compound & space group & case & method & remark & result \\
\hline
zinc blende GaN doped with 4.17% In on the cation sites & - & zero stress, one Ga$_{46}$In$_{2}$N$_{48}$ special quasirandom structure (SQS) & r2SCAN+rVV10 & - & average Bader charge of Ga 1.65 e; average Bader charge of In 1.56 e; average Bader charge of N -1.65 e \\
SiO$_{2}$/Si(001) interface at a compressive biaxial strain of 1.5% & - & O atom (bonded to 2 Si at 1.62 to 1.65 Å with an angle of 131°; 3.1 Å from the defect's centre; 1.5 Å into the amorphous SiO2 from the interface) at a Si dangling bond (backed by three Si, a centre of the Pb family) (charge 0; spin moment 1 μB; 0.9 Å into the Si from the interface) in a stack & r2SCAN ΔSCF on HSE06 geometries & atoms' shifts narrowly missed their lab check; one small model of the interface; the mean of any spin-split line & O 1s CLS vs. the same atom with the defect absent -0.04 eV \\
TaC & Fm-3m, #225 & manganese diffusing by the vacancy mechanism, substitutional on the C site, paired with a C vacancy, chemical potentials limited by the elemental phases or spontaneous vacancy formation, competing compounds neglected & RPBE on r2SCAN geometries & the same calculation in r2SCAN missed its lab check; diffusion in real samples may be far faster & diffusion activation energy at the equilibrium vacancy concentration under Ta-rich conditions 1.77 eV; diffusion activation energy at the equilibrium vacancy concentration under C-rich conditions 2.19 eV \\
Li$_{2}$In & Cmcm, #63 & r2SCAN cell and atomic positions, with b > a > c & LAK & - & average Fermi velocity 9.77 ×10⁵ m/s \\
clean (10-10) surface of wurtzite ZnO & - & surface Zn atom (bonded to 3 O, and to N of the adsorbate; 0.2 Å above the adsorbate-free surface's top heavy atom) beside the adsorbed product of the step Hf(NMe2)3* → Hf(NMe2)2* + NMe2* (earlier: Hf(NMe2)4 dissociates at its bond to NMe2), adsorption density 0.75 nm⁻² & r2SCAN+rVV10 & the product may have lower forms & smallest bonded Zn–O distance 1.99 Å; maximum bond distance r$_{max}$(Zn–O) 2.07 Å; length of the Zn-N bond to the adsorbed species 2.08 Å \\
O vacancy at the 180° domain boundary on the (100) plane in polar Pca2₁ HfO$_{2}$ & - & tetragonal mode in phase across the wall, in-register polar layers, +2 charge state, defect position (0.25, 0.25, 0.25) in nonpolar parent cell units, O site of coordination number 4, one defect every 51 Å² of wall & LDA on r2SCAN+rVV10 geometries & not checked against measurements; uncorrected for its images' field, which can attract the wall & abs(ΔE) between the two domains 0.009 eV \\
amorphous In-Zn mixed oxide with a molar In-to-Zn ratio of 2:1 & - & In atom (bonded to 6 O; 2.82 Å from the defect) at an O vacancy holding two H (charge +2; as one H on metal and a hydroxyl; the missing O was bonded to 4 In; nearest metals In at 2.1 Å, In at 2.2 Å, In at 2.7 Å, In at 3.1 Å and In at 3.5 Å) & LAK on r2SCAN geometries & such values missed their lab check, which had only other elements; a learned potential made the glass & C_Q (e²qQ/h) of ¹¹⁵In -151 MHz \\
monoclinic (P21/c) Hf0.5Zr0.5O2 with Ge on 3.12% of the cation sites & - & stress-free, one quasi-random Zr16Hf15GeO64 cell & DFT-HSE06 & - & ε$_{r}$^S (static, mean) 18.3; smallest principal value of ε$_{r}$^S (static) 15.6; intermediate principal component of the static permittivity tensor (clamped) 18.7; maximum principal static dielectric constant, strain-clamped 20.6 \\